1. bare Ru(0001) versus amorphous HfO2 with 6.7 OH per nm², initial uptake of HfCl4 after the inhibitor diethyl sulfide (100 Pa; a layer with a one-molecule gap in each cell wherever it stays), precursor at 10 Pa: transition-state theory on r2SCAN+rVV10 (no better than guessing on published processes) (remark: this method missed its lab check on sticking probabilities; first steps on ideal surfaces, not a film's selectivity; one patch of a glass that a learned potential made; this approach missed its lab check on selectivity; uptake on HfO2 may be too high; uptake on Ru(0001) is rough) base-10 logarithm of the uptake rate on Ru(0001) relative to HfO2 at 150 °C 0.0, base-10 logarithm of the uptake rate on Ru(0001) relative to HfO2 at 250 °C 0.0, base-10 logarithm of the uptake rate on Ru(0001) relative to HfO2 at 350 °C 0.0